{"formula": "rhombohedral intermetallic Ir4Ni", "sg": "R-3m", "xc": "MS-B86bl", "density of states within about 0.2 eV of the Fermi level [states/eV per atom]": 1.098}
{"formula": "monoclinic copper hafnium selenide Cu2HfSe3", "sg": "P21/m", "case": "two-dimensional crystal, 2 ML", "xc": "r2SCAN+D3(BJ)", "cleavage energy [J/m²]": 0.42}
{"formula": "rhombohedral cesium lanthanum telluride CsLaTe2", "sg": "R3m", "xc": "r2SCAN meta-GGA", "mean electron effective mass [electron masses]": 0.68}
{"formula": "CaYPd5Ge2", "sg": "P4/mmm", "case": "neutral H interstitial, 36-atom cell, from the pure elements", "xc": "r2SCAN meta-GGA", "formation energy [eV]": 0.01}
{"formula": "weberite-type MgAg2InF7", "case": "Tl(In) defect, 1 out of 4", "xc": "BEEF-vdW", "remark": "doubtful: it includes the strain energy of another functional's geometry", "substitution energy [eV]": 2.95}
{"formula": "monoclinic rhodium iridium telluride RhIr2Te6(1 1 0) surface", "sg": "C2/m", "case": "7.9 Å slab", "xc": "HSE06 hybrid DFT", "remark": "doubtful: it includes the strain energy of another functional's geometry", "surface energy [J/m²]": 1.10}
{"formula": "rhombohedral barium bismuth oxide BaBi2O4", "sg": "R-3m", "case": "two-dimensional crystal, 3 ML", "xc": "HISS", "electron affinity [eV]": 1.71}
{"formula": "rhombohedral intermetallic Pd5In", "sg": "R32", "case": "Au(Pd) defect (next to 2 In and 10 Pd), 1 out of 20", "xc": "HSE12", "remark": "doubtful", "density of states within about 0.4 eV of the Fermi level [states/eV per atom]": 0.322}
{"formula": "trigonal In2Ga4N5As", "sg": "P3", "case": "neutral V(In) defect (4-fold site), 36-atom supercell", "xc": "vdW-DF", "computed widest gap near the Fermi level [eV]": 0.536, "computed gap between filled and empty levels [eV]": 0.000}
{"formula": "tetragonal magnesium nickel silicide MgNiSi(1 0 0) surface", "sg": "P4/nmm", "case": "5.8 Å slab", "xc": "MVS", "work function [eV]": 4.40}
{"formula": "BaZn2Al", "sg": "R-3m", "case": "(11-20) surface, 8.8 Å film", "xc": "HSE06 hybrid DFT", "density of states within about 0.2 eV of the Fermi level [states/eV per atom]": 0.528}
{"formula": "cubic MgO2", "case": "Ca(Mg) defect, 1 out of 16", "xc": "HSE06 hybrid DFT", "remark": "doubtful: it includes the strain energy of another functional's geometry", "substitution energy [eV]": -0.09}
{"formula": "monoclinic Cu2HgSnSe2Te2", "sg": "C2", "xc": "r2SCAN meta-GGA", "density of states within about 0.4 eV of the Fermi level [states/eV per atom]": 0.127}
{"formula": "monoclinic niobium telluride NbTe3", "sg": "P21/m", "xc": "r2SCAN+D3(BJ)", "mean distance from Te to its 3 nearest neighbours [Å]": 2.879}
{"formula": "tetragonal sodium magnesium indium selenide NaMg2InSe4(1 0 0) surface", "sg": "I-42m", "case": "15.6 Å slab", "xc": "BEEF-vdW", "remark": "doubtful: it includes the strain energy of another functional's geometry", "surface energy [J/m²]": 0.62}
{"formula": "Sc4C2Bi", "sg": "R-3m", "case": "Pb substituting for Bi, 1 in 4", "xc": "PET-MAD-S 1.6 (machine-learned potential)", "substitution energy [eV]": 0.03}